UAsSe (P4/nmm, tetragonal) by PBE → formation energy from the elements -0.96 eV atom⁻¹
MnLiKSe2 (I-4m2, tetragonal) by r2SCAN → formation energy from the elements -1.30 eV atom⁻¹
Ni2EuAs2 (I4/mmm, tetragonal) by PBE → formation energy from the elements -0.74 eV atom⁻¹
InTl6As3 (P21/m, monoclinic) by r2SCAN+rVV10 → formation energy from the elements -0.01 eV atom⁻¹
RbAg3Te2 (C2/m) by r2SCAN+rVV10 → formation energy from the elements -0.45 eV atom⁻¹
Ca2NiO6As (Cmc21, orthorhombic) by r2SCAN+U → formation energy from the elements -2.20 eV atom⁻¹
CuTaB2O6 (R-3, rhombohedral) by r2SCAN → formation energy from the elements -2.35 eV atom⁻¹
CdLiI3 (R3m, rhombohedral) by r2SCAN+rVV10 → formation energy from the elements -0.93 eV atom⁻¹